First-principles data

| compound | system | functional | remark | result |
|---|---|---|---|---|
| OH/NH-terminated β-Si$_{3}$N$_{4}$(0001) (6.0 OH nm⁻², 6.0 NH nm⁻²) | band of the Si-O stretch of O bonded to Hf and Si (mixed with the Hf-O stretch of O bonded to Hf and Si; one mode per cell) at the reacting site after the step O-H* + HfCl4 → O-HfCl3* + HCl, computational cell 1.5 nm² in area | PBEsol | the product may have lower forms | mean bond length ⟨r⟩ of the stretching bonds 1.644 Å |
| amorphous Al2O3 with 7.2 OH per nm² | band of the Al-O stretch of O bonded to two Al and Hf (one mode per cell) at the reacting site after the step O-H* + HfCl4 → O-HfCl3* + HCl, 1.1 nm² cell | r2SCAN+rVV10 | one small patch, and a learned potential made the glass; other bonds also changed, which the equation doesn't show; the product may have lower forms | mean bond length ⟨r⟩ of the stretching bonds 1.832 Å; Cartesian IFC between the bonded atoms in the bond direction 8.2 eV/Å²; fraction of the band's vibrational character from the assigned motion 38 % |
| silicon (100)-(2×1) surface with one OH group and one hydrogen atom per dimer and the groups lined up on one side of the row | band of the Si-O stretch of OH bonded to Hf and Si (one mode per cell) at the reacting site before the step O-H* + O-HfCl3* → (O)2HfCl2* + HCl (earlier: HfCl4 binds at O-H and loses Cl as HCl), computational cell 1.2 nm² in area | r2SCAN+rVV10 | - | mean bond length ⟨r⟩ of the stretching bonds 1.721 Å; Cartesian IFC between the bonded atoms in the bond direction 16.1 eV/Å² |
| hydroxylated (101) face of α-cristobalite SiO$_{2}$ with 4.9 OH nm⁻² present as single silanols | band of the antisymmetric C-H stretch of CH3 bonded to N (the higher in wavenumber of 2 such; 6 modes per cell) at the reacting site after the step La-O-H* + Hf(NMe2)4 → La-O-Hf(NMe2)3* + HNMe2 (earlier: LaCp3 binds at O-H and loses Cp as CpH, then H2O replaces the grafted group's Cp with OH, releasing CpH (twice)), computational cell 1.6 nm² in area | PBEsol | another conformer than in r2SCAN+rVV10; other bonds also changed, which the equation doesn't show; the product may have lower forms | mean bond length ⟨r⟩ of the stretching bonds 1.106 Å |
| (2×2)-O/Ir(111), 0.25 ML in fcc hollow sites | band of the antisymmetric Ru-C stretch of CH bonded to two C and Ru (mixed with the skeletal bend at C bonded to three C and Ru; skeletal bend at CH bonded to two C and Ru; the lower in wavenumber of 2 such; one mode per cell) at the reacting site after the step Ru(EtCp)2 → C14H17Ru* + H* (Ru(EtCp)2 dissociates at a C-H bond of an ethyl's CH3), computational cell 1.0 nm² in area | rev-vdW-DF2 | the product may have lower forms | mean bond length ⟨r⟩ of the stretching bonds 2.187 Å |
| clean Si0.5Ge0.5(001)-2×1 | band of the antisymmetric Si-H stretch of SiH2 bonded to two Si (one mode per cell) at the reacting site after the step Si2H6(g) → Si2H5* + H* (at the two atoms of one dimer (bare Si and bare Si)), 2.5 nm² cell | rev-vdW-DF2 | the product may have lower forms | mean bond length ⟨r⟩ of the stretching bonds 1.501 Å |
| amorphous InGaZnO4 with 6.9 OH per nm² | band of the antisymmetric Si-Cl stretch of Cl bonded to Si (3 modes per cell) at the reacting site after the step O-H* + Si2Cl6 → O-Si(SiCl3)Cl2* + HCl (SiCl3 = trichlorosilyl), 1.2 nm² cell | PBEsol | one small patch, and a learned potential made the glass; the product may have lower forms | mean bond length ⟨r⟩ of the stretching bonds 2.053 Å |
| bare Mo(110) | band of the symmetric C-H stretch of CH3 bonded to C (one mode per cell) at the reacting site after the step Pt(MeCp)Me3 → Pt(MeCp)Me2* + Me*, 1.1 nm² cell | PBEsol | other bonds also changed, which the equation doesn't show; the product may have lower forms | mean bond length ⟨r⟩ of the stretching bonds 1.109 Å |
| AlN(10-10) passivated with one NH$_{2}$ group on every outermost Al and one H atom on every outermost N | band of the N-H stretch of hydrogen-bonded NH bonded to three Al (one mode per cell) at the reacting site before the step N-H* + N-Hf(NH2)3* → (N)2Hf(NH2)2* + NH3 (earlier: HfCl4 binds at N-H and loses Cl as HCl, then NH3 replaces the grafted group's Cl with NH2, releasing HCl (three times)), computational cell 0.9 nm² in area | rev-vdW-DF2 | - | mean bond length ⟨r⟩ of the stretching bonds 1.047 Å |